Calculated properties

DFT-PBEsol predicts that a single W adatom on W(211) has an adatom–W bond length (shortest) at the lowest-barrier diffusion transition state of 2.39 Å, a hTS of the easiest hop (zero at the clean surface's outermost atom) of 1.08 Å, a q_Bader(TS), lowest-barrier hop of -0.18 e and an absolute value of the Hirshfeld-projected spin moment on the adatom, easiest-hop TS of 0.00 μB.